Simulation summary

Formula, Space group, Theory, Result
Ca2Ge3InNi4, P-4m2, r2SCAN, average atomic basin volume of calcium from Bader analysis 13.3 Å3; average atomic basin volume of nickel from Bader analysis 16.0 Å3; average atomic basin volume of indium from Bader analysis 19.6 Å3; average atomic basin volume of germanium from Bader analysis 19.7 Å3
CaCl6KPr, P-31c, r²SCAN+rVV10, average atomic basin volume of potassium from Bader analysis 21.9 Å3; average atomic basin volume of calcium from Bader analysis 13.1 Å3; average atomic basin volume of praseodymium from Bader analysis 19.5 Å3; average atomic basin volume of chlorine from Bader analysis 37.2 Å3
CsC4O3SF9, P21, r²SCAN+rVV10, average atomic basin volume of cesium from Bader analysis 34.1 Å3; average atomic basin volume of carbon from Bader analysis 3.8 Å3; average atomic basin volume of oxygen from Bader analysis 16.8 Å3; average atomic basin volume of sulfur from Bader analysis 4.8 Å3; average atomic basin volume of fluorine from Bader analysis 14.9 Å3
Ca2Ga4Pt3Rh, P-4m2, r2SCAN, average atomic basin volume of calcium from Bader analysis 13.6 Å3; average atomic basin volume of rhodium from Bader analysis 20.6 Å3; average atomic basin volume of platinum from Bader analysis 26.4 Å3; average atomic basin volume of gallium from Bader analysis 14.6 Å3